DFT results

compound, symmetry, system, theory, remark, isotropic ²⁹Si hyperfine parameter A_iso [MHz], anisotropic ²⁹Si hyperfine constant b (A∥ = a + 2b) [MHz]
4H-carborundum, P6_3mc, "nearest-neighbor B_C–F_i pair, 4H polytype, charge +1, spin 1/2, on the quasi-cubic site of C, about Cs symmetry, nucleus: Si with 3 C at 1.84 to 1.87 Å and 1 B at 2.08 Å, 2.08 Å from the atom with the most spin", HSE06, the isotropic part lacks core polarization, -32.2, -29.9
c-elemental silicon, -, "point defect Cu_Si, charge +1, spin 1, about C3v symmetry, nucleus: Si with 3 Si at 2.35 to 2.36 Å and 1 Cu at 2.42 Å, 2.42 Å from the atom with the most spin", r²SCAN on HSE06 geometries, "the ground state is unsure; rough, as it's sensitive to the k-mesh; the isotropic part lacks core polarization", -6.79, -1.77
β-trisilicon tetranitride, P6_3/m, "point defect P_Si, charge -2, spin 1/2, about C1 symmetry, nucleus: Si with 4 N at 1.72 to 1.74 Å, 5.18 Å from the atom with the most spin", r²SCAN on HSE06 geometries, this charge is never the stable one; the isotropic part lacks core polarization, -5.93, -0.34
alpha-quartz silicon(IV) oxide, P3_221, "point defect Si_i, charge +3, spin 1/2, about C1 symmetry, nucleus: Si with 4 O at 1.58 to 1.79 Å, part of the defect, 3.64 Å from the atom with the most spin", HSE06, this charge is never the stable one; the isotropic part lacks core polarization, -8.74, -1.16